Calculated properties

DFT-LDA run on Ti3W3Al2C4 (space group P-3m1) (remark: doubtful: it includes the strain energy of another functional's geometry) finished: E_f = -0.5 eV/atom
HSEsol run on gold(I) bromide, nanosheet, +3% in-plane uniaxial strain perpendicular to the shortest lattice vector finished: IP = 6.1 eV
GGA-PBE run on Ni4As3Bi (space group Pmm2), -0.5% [100] uniaxial strain finished: cell volume per atom = 16 Å^3/atom
GGA-PBE run on Pt2GeSi (space group Pmma) finished: ρ = 13.04 g/cm3, average nearest-neighbor distance ⟨dNN⟩ = 2.501 angstrom, cell parameter a = 4.974 angstrom, length of lattice vector b = 4.978 angstrom, c-axis length = 5.050 angstrom, average of the 13 shortest interatomic distances from the Pt site = 2.942 angstrom
r²SCAN run on zinc-blende aluminum arsenide finished: conduction-band effective mass = 0.31 m_e; vs measured: electron mass 0.35 m_e (zincblende, 300 K)
rVV10 run on SrGeMoO6 (space group P312) finished: mh* (harmonic average over directions) = 2.410 m_e
GGA-PBE run on ordered SrZr0.5Ti0.5O3 (space group Amm2), Amm2 starting geometry finished: cell parameter a = 8.017 angstrom, length of lattice vector b = 5.789 angstrom, c-axis length = 5.860 angstrom, ρ = 5.010 g/cm3, average nearest-neighbor distance ⟨dNN⟩ = 2.079 angstrom, minimum distance from Ti to any other atom = 1.856 angstrom
MACE-MPA-0 (machine-learned potential) run on pyrochlore lead pyrotantalate (space group Fd-3m), 12 GPa finished: cell volume per atom = 13 Å^3/atom
GGA-PBEsol run on strontium disilicide (space group Pnma) finished: conduction-band effective mass = 0.34 m_e
GGA-PBE run on Y2PTe2S (space group P-3m1) finished: cell parameter a = 3.922 angstrom, c-axis length = 11.09 angstrom, ρ = 5.574 g/cm3, average nearest-neighbor distance ⟨dNN⟩ = 2.807 angstrom
GGA-PBE run on OsRuAs4 (space group P2/m), -0.75% [001] uniaxial strain finished: lowest optical-branch frequency at the BZ center (negative for an imaginary mode) = 128.8 1/cm
GGA-PBE run on ordered GaP0.5As0.25Sb0.25 (space group R3m) finished: cell volume per atom = 24 Å^3/atom